Simulation summary

amorphous oxide of In and Zn in the atomic ratio 1:3, O atom (bonded to 4 Zn; 2.98 Å from the defect) at interstitial H (charge +1; as a hydroxyl; nearest metals Zn at 2.3 Å, In at 2.5 Å, Zn at 2.7 Å, Zn at 2.7 Å and Zn at 2.8 Å) by r²SCAN (remark: not checked against measurements; a learned potential made the glass; includes a lasting rearrangement of the glass; without the cell's charged background, about 0.2 eV higher per unit of positive charge; with the core hole its sign may differ) -> initial-state O 1s core-level binding energy shift relative to the O average in the defect-free film -0.37 eV, defect-induced initial-state shift in the O 1s binding energy of the same atom -0.26 eV
initially bare Si(100), with buckled dimers (p(2×2)), after adsorbing 0.8 HBr per nm², 1.18 nm² cell by r2SCAN+rVV10 (remark: from a provisional projection) -> average H–Si ICOHP of added H bonded to 1 Si -6.09 eV, mean H-Si bond order (ICOBI) for added H bonded to 1 Si 0.94
reaction SeF(g) + e⁻ → Se⁺(g) + F⁻(g) + e⁻ by B2GP-PLYP-D3(BJ)//ωB97X-D3(BJ) (remark: not checked against measurements) -> 0 K thermochemical limit for the reaction 9.62 eV
a-InGaZnO4 obtained at a quenching rate of 270 K ps⁻¹, O atom (of a hydroxyl; neighbours Zn at 1.96 Å (which has 4 O), Zn at 1.99 Å (4 O), Zn at 2.16 Å (5 O); H at 0.990 Å; 0.99 Å from the defect) at an O vacancy holding two H (charge +2; as one H on metal and a hydroxyl; the missing O was bonded to 2 Ga and 1 Zn; nearest metals Ga at 1.8 Å, Zn at 1.9 Å, Ga at 2.4 Å, In at 2.8 Å and Zn at 3.6 Å) by LAK on r2SCAN geometries (remark: such values missed their lab check; a learned potential made the glass; includes a lasting rearrangement of the glass) -> ¹⁷O quadrupole coupling constant (C_Q) -4.79 MHz, quadrupolar asymmetry parameter ηQ 0.34
decomposition of surface-bound NH2N to surface-bound NHN and hydrogen adatom on Rh(211) by r2SCAN+rVV10//rev-vdW-DF2 (remark: the same calculation in rev-vdW-DF2 missed its lab check; the slab's lower magnetic state isn't used) -> barrier height from the adsorbed reactant to the transition state 0.59 eV
wurtzite BeO in P63mc, vacancy–F defect pair (V_O–F_O), charge +1, atom: O with 4 Be at 1.59 to 1.67 Å, 2.7 Å from the defect by HSE06 ΔSCF on r2SCAN geometries (remark: such values missed their lab check) -> O 1s core-level shift relative to the perfect crystal 0.69 eV
gas-phase proton-transfer reaction RhCl(CO)2 + N2H4 → Rh(NH2NH)(CO)2 + HCl by ωB97X-D3(BJ) -> entropy of the singlet transition state for step 1 of 2 relative to the separated reactants at 298 K and 1 bar -192.9 J/(mol K), zero-point energy contribution to the transition-state enthalpy relative to the separated reactants (singlet pathway, step 1 of 2) 7.6 kJ mol⁻¹
elementary step CH3C(O)CCHC(CCH)CH(C)CH2* + * → CH2CH(C)C(CCH)CHC* + CH3CO* on Ru(10-15) by harmonic transition-state theory on RPBE//rev-vdW-DF2 -> log10 of the forward rate coefficient in s⁻¹ at 200 °C 6.6, log10 of the forward rate coefficient in s⁻¹ at 300 °C 7.7, log10 of the forward rate coefficient in s⁻¹ at 400 °C 8.5, 300 °C reverse rate constant per site at unit coverages, log10(k/s⁻¹) 8.8